Calculated properties

Q: What does DFT (PBEsol) give for CrN$_2$ (chromium dinitride) in P6$_3$/mmc, No. 194?
A: The minimum optical phonon frequency ω$_{min}$ at the Γ point (imaginary modes negative) is 227.6 cm-1.

Task: estimate the PBEsol0 result for Zn$_3$HgCd$_2$Te$_6$ in P3m1, No. 156.
Answer: calculated energy band gap 1.8 eV

Task: estimate the DFT (PBEsol) result for MgZn2As2 in P-3m1.
Answer: cell volume per atom 19 Å³/atom

Q: What does hybrid DFT (HSE06) give for BeO$_2$ (beryllium peroxide) in Pa-3, No. 205?
A: The Voigt-Reuss-Hill Poisson ratio ν$_{VRH}$ is 0.195, the longitudinal acoustic velocity (polycrystalline average) is 11.26 km s⁻¹, the polycrystalline transverse sound velocity is 6.933 km s⁻¹ and the Debye temperature from elastic constants is 1224 K.

Task: estimate the OFR2 result for V$_2$SrBa$_2$O$_8$ in R-3m, No. 166.
Answer: heat of formation -3.0 eV per atom

Task: estimate the DFT (r2SCAN) result for PtSnO$_4$ in Cmmm, No. 65.
Answer: cell parameter a 6.552 angstrom, b lattice parameter 6.610 angstrom, c-axis lattice parameter 3.207 angstrom, theoretical density 9.033 g cm⁻³ and mean NN distance 2.015 angstrom

Q: What does DFT (PBEsol) give for Cd2Zn4S3Se3 in P3m1 (-0.5% biaxial strain in the (10-10) plane)?
A: The strain energy per atom is 0.383 meV/atom and the average in-plane normal stress (+ tensile, − compressive) is -0.547 GPa.

Task: estimate the r2SCAN+rVV10 result for PtSn$_2$S$_3$Se$_3$ in Cm, No. 8 (at a pressure of 2 GPa).
Answer: cell volume per atom 22 Å³/atom

Task: estimate the DFT (PBEsol) result for Cu$_5$Si (pentacopper silicide) in P-62m, No. 189 (uniaxial ε_[11-20] = -3%, ε$_⊥$ = 0).
Answer: minimum optical phonon frequency ω$_{min}$ at the Γ point (imaginary modes negative) 118.2 cm-1

Q: What does SevenNet-l3i5 (machine-learned potential) give for Zn$_2$MgRb$_2$Se$_4$ in C2/m, No. 12?
A: The Voigt–Reuss–Hill shear modulus is 12.82 GPa, the Hill-averaged Young's modulus is 32.99 GPa, the Voigt-Reuss-Hill Poisson ratio ν$_{VRH}$ is 0.287, the longitudinal acoustic velocity (polycrystalline average) is 3.157 km s⁻¹, the polycrystalline transverse sound velocity is 1.726 km s⁻¹ and the Debye temperature from elastic constants is 189.8 K.

Q: What does MGGAC give for Ba3SrZn2P2Sb2 in Pm?
A: The effective mass of electrons is 0.84 m_e.

Task: estimate the DFT (PBEsol) result for InMo$_3$ in P4/mmm, No. 123.
Answer: density of states N(E) averaged over approximately E$_F$ ± 0.2 eV 0.675 states/eV per atom, ⟨v$_F$⟩ 3.223 10⁵ m/s, Voigt–Reuss–Hill shear modulus 76.87 GPa, Hill-averaged Young's modulus 202.6 GPa, stiffness matrix element C11 264.4 GPa and stiffness matrix element C12 165.7 GPa

Q: What does DFT (PBEsol) give for Ga3ScO6 in R-3?
A: The static relative permittivity is 36.

Task: estimate the HSE12 result for VNb3 in P4/mmm.
Answer: stiffness matrix element C44 -16.01 GPa

Q: What does hybrid DFT (HSE06) give for Ba$_4$SiGeS$_4$Se$_4$ in Pm, No. 6 (uniaxial ε_[010] = +1.5%, ε$_⊥$ = 0)?
A: The calculated minimum direct band gap is 3.170 eV.

Task: estimate the DFT (r2SCAN) result for AuCoSr$_2$C in P4/mmm, No. 123.
Answer: cell volume per atom 22 Å³/atom